Computed values

r2SCAN+rVV10 predicts that Cs3SrSn2Br9 (P-3m1) has an electron density-of-states effective mass of 0.43 m_0, an effective density of states at the conduction band edge at 300 K of 7.2e+18 cm⁻³, an energy distance from the lowest conduction band to the next of 0.16 eV, a hole mass of 0.45 m_0, an effective hole mass for density of states calculations of 0.42 m_0 and a valence band effective density of states Nv at 300 K of 6.9e+18 cm⁻³. r²SCAN gives BVO (C2) an electron density-of-states effective mass of 1.4 m_0, an effective density of states at the conduction band edge at 300 K of 4.3e+19 cm⁻³, an energy distance from the lowest conduction band to the next of 0.43 eV, a hole mass of 2.5 m_0, an effective hole mass for density of states calculations of 6.3 m_0 and a valence band effective density of states Nv at 300 K of 3.9e+20 cm⁻³. r2SCAN+rVV10 gives CuS2Cl6 (P-1) an electron density-of-states effective mass of 7.2 m_0, an effective density of states at the conduction band edge at 300 K of 4.8e+20 cm⁻³, a gap to the next-higher conduction band in the same spin channel of 1.16 eV, a hole mass of 4.1 m_0, an effective hole mass for density of states calculations of 7.5 m_0 and a valence band effective density of states Nv at 300 K of 5.1e+20 cm⁻³. r2SCAN+rVV10 gives Ba2 Ce3 S8 (C2/m) an electron density-of-states effective mass of 33 m_0, an effective density of states at the conduction band edge at 300 K of 4.8e+21 cm⁻³, an energy distance from the lowest conduction band to the next of 0.00 eV, a hole mass of 2.2 m_0, an effective hole mass for density of states calculations of 3.5 m_0 and a valence band effective density of states Nv at 300 K of 1.6e+20 cm⁻³. r2SCAN+rVV10 gives Ruddlesden-Popper Ba3Zr2S7 (I4/mmm) an electron density-of-states effective mass of 0.74 m_0, an effective density of states at the conduction band edge at 300 K of 1.6e+19 cm⁻³, an energy distance from the lowest conduction band to the next of 0.06 eV, a hole mass of 1.1 m_0, an effective hole mass for density of states calculations of 1.9 m_0 and a valence band effective density of states Nv at 300 K of 6.5e+19 cm⁻³. r²SCAN gives Li1 Nb13 O33 (C2/m) an electron density-of-states effective mass of 1.6 m_0, an effective density of states at the conduction band edge at 300 K of 5e+19 cm⁻³, an energy distance from the lowest conduction band to the next of 0.08 eV, a hole mass of 7.6 m_0, an effective hole mass for density of states calculations of 6.6 m_0 and a valence band effective density of states Nv at 300 K of 4.2e+20 cm⁻³. r2SCAN+U gives CuFe2(PO4)3 (R-3c) an electron density-of-states effective mass of 11 m_0, an effective density of states at the conduction band edge at 300 K of 9e+20 cm⁻³, a gap to the next-higher conduction band in the same spin channel of 0.00 eV, a hole mass of 3.0 m_0, an effective hole mass for density of states calculations of 5.4 m_0 and a valence band effective density of states Nv at 300 K of 3.1e+20 cm⁻³. r²SCAN predicts that O11 Ra1 Ta2 V2 (R-3m) has an electron density-of-states effective mass of 1.8 m_0, an effective density of states at the conduction band edge at 300 K of 6.3e+19 cm⁻³, an energy distance from the lowest conduction band to the next of 0.00 eV, a hole mass of 2.5 m_0, an effective hole mass for density of states calculations of 3.6 m_0 and a valence band effective density of states Nv at 300 K of 1.7e+20 cm⁻³. r2SCAN+rVV10 predicts that ZnInAlTeSe3 (P1) has an electron density-of-states effective mass of 0.19 m_0, an effective density of states at the conduction band edge at 300 K of 2e+18 cm⁻³, an energy distance from the lowest conduction band to the next of 0.79 eV, a hole mass of 0.48 m_0, an effective hole mass for density of states calculations of 1.0 m_0 and a valence band effective density of states Nv at 300 K of 2.5e+19 cm⁻³. r²SCAN predicts that monoclinic aluminum niobate (C2/m) has an electron density-of-states effective mass of 3.5 m_0, an effective density of states at the conduction band edge at 300 K of 1.6e+20 cm⁻³, an energy distance from the lowest conduction band to the next of 0.34 eV, a hole mass of 4.1 m_0, an effective hole mass for density of states calculations of 6.5 m_0 and a valence band effective density of states Nv at 300 K of 4.2e+20 cm⁻³. r²SCAN predicts that PdSiS (Pca21) has an electron density-of-states effective mass of 0.52 m_0, an effective density of states at the conduction band edge at 300 K of 9.3e+18 cm⁻³, an energy distance from the lowest conduction band to the next of 0.61 eV, a hole mass of 0.43 m_0, an effective hole mass for density of states calculations of 1.2 m_0 and a valence band effective density of states Nv at 300 K of 3.2e+19 cm⁻³. r2SCAN+rVV10 gives Tl2SrPuSe4 (P2/m) an electron density-of-states effective mass of 15 m_0, an effective density of states at the conduction band edge at 300 K of 1.5e+21 cm⁻³, a gap to the next-higher conduction band in the same spin channel of 0.04 eV, a hole mass of 1.0 m_0, an effective hole mass for density of states calculations of 1.3 m_0 and a valence band effective density of states Nv at 300 K of 3.6e+19 cm⁻³. r²SCAN gives petedunnite (CaZnSi2O6) (C2/c) an electron density-of-states effective mass of 0.42 m_0, an effective density of states at the conduction band edge at 300 K of 6.9e+18 cm⁻³, an energy distance from the lowest conduction band to the next of 2.22 eV, a hole mass of 3.6 m_0, an effective hole mass for density of states calculations of 5.5 m_0 and a valence band effective density of states Nv at 300 K of 3.2e+20 cm⁻³. r2SCAN+rVV10 gives Cs3 In1 Se3 (C2/m) an electron density-of-states effective mass of 0.32 m_0, an effective density of states at the conduction band edge at 300 K of 4.5e+18 cm⁻³, an energy distance from the lowest conduction band to the next of 0.74 eV, a hole mass of 5.8 m_0, an effective hole mass for density of states calculations of 7.6 m_0 and a valence band effective density of states Nv at 300 K of 5.2e+20 cm⁻³. r2SCAN+rVV10 predicts that C30H38O6 (P-1) has an electron density-of-states effective mass of 5.4 m_0, an effective density of states at the conduction band edge at 300 K of 3.2e+20 cm⁻³, an energy distance from the lowest conduction band to the next of 1.23 eV, a hole mass of 4.8 m_0, an effective hole mass for density of states calculations of 7.6 m_0 and a valence band effective density of states Nv at 300 K of 5.2e+20 cm⁻³. r2SCAN+rVV10 predicts that Ba5Sb2 (C2/c) has an electron density-of-states effective mass of 2.1 m_0, an effective density of states at the conduction band edge at 300 K of 7.8e+19 cm⁻³, a gap to the next-higher conduction band in the same spin channel of 0.00 eV, an exchange splitting between the conduction band minima of the two spin channels of 0.03 eV, a hole mass of 1.4 m_0 and an effective hole mass for density of states calculations of 1.9 m_0. r2SCAN+rVV10 predicts that Cl5 O1 Rb2 Tc1 (I4mm) has an electron density-of-states effective mass of 9.0 m_0, an effective density of states at the conduction band edge at 300 K of 6.8e+20 cm⁻³, an energy distance from the lowest conduction band to the next of 0.00 eV, a hole mass of 2.9 m_0, an effective hole mass for density of states calculations of 6.6 m_0 and a valence band effective density of states Nv at 300 K of 4.2e+20 cm⁻³. r2SCAN+rVV10 gives mercury telluride (P3_221) an electron density-of-states effective mass of 0.39 m_0, an effective density of states at the conduction band edge at 300 K of 6.2e+18 cm⁻³, an energy distance from the lowest conduction band to the next of 0.88 eV, a hole mass of 0.73 m_0, an effective hole mass for density of states calculations of 0.76 m_0 and a valence band effective density of states Nv at 300 K of 1.7e+19 cm⁻³. In experiments on HgTe (F-43m), the hole mass is 0.5 m_e. r²SCAN gives Cu1 Er2 K1 Se4 (Cmcm) an electron density-of-states effective mass of 0.96 m_0, an effective density of states at the conduction band edge at 300 K of 2.4e+19 cm⁻³, an energy distance from the lowest conduction band to the next of 0.00 eV, a hole mass of 0.71 m_0, an effective hole mass for density of states calculations of 0.92 m_0 and a valence band effective density of states Nv at 300 K of 2.2e+19 cm⁻³. r2SCAN+rVV10 gives LiPuI4 (P2/m) an electron density-of-states effective mass of 21 m_0, an effective density of states at the conduction band edge at 300 K of 2.4e+21 cm⁻³, a gap to the next-higher conduction band in the same spin channel of 0.16 eV, an effective hole mass for density of states calculations of 26 m_0, a valence band effective density of states Nv at 300 K of 3.3e+21 cm⁻³ and an energy offset ΔE to the next same-spin valence band of 0.04 eV. r2SCAN+rVV10 predicts that K2P2S6 (Immm) has an electron density-of-states effective mass of 1.7 m_0, an effective density of states at the conduction band edge at 300 K of 5.6e+19 cm⁻³, an energy distance from the lowest conduction band to the next of 0.72 eV, a hole mass of 1.0 m_0, an effective hole mass for density of states calculations of 3.2 m_0 and a valence band effective density of states Nv at 300 K of 1.4e+20 cm⁻³. r²SCAN predicts that CeCuSe2 (P21/c) has an electron density-of-states effective mass of 4.0 m_0, an effective density of states at the conduction band edge at 300 K of 2e+20 cm⁻³, a gap to the next-higher conduction band in the same spin channel of 0.00 eV, an exchange splitting between the conduction band minima of the two spin channels of 0.17 eV, a hole mass of 5.2 m_0 and an effective hole mass for density of states calculations of 2.5 m_0. r²SCAN gives N2 O1 Ti2 (P1) an electron density-of-states effective mass of 0.90 m_0, an effective density of states at the conduction band edge at 300 K of 2.1e+19 cm⁻³, an energy distance from the lowest conduction band to the next of 0.64 eV, a hole mass of 1.7 m_0, an effective hole mass for density of states calculations of 3.4 m_0 and a valence band effective density of states Nv at 300 K of 1.6e+20 cm⁻³. r2SCAN+U+rVV10 predicts that Tl2VI4Cl2 (C2/m) has an electron density-of-states effective mass of 7.9 m_0, an effective density of states at the conduction band edge at 300 K of 5.6e+20 cm⁻³, a gap to the next-higher conduction band in the same spin channel of 0.01 eV, an exchange splitting between the conduction band minima of the two spin channels of 0.95 eV, a hole mass of 1.3 m_0 and an effective hole mass for density of states calculations of 3.1 m_0.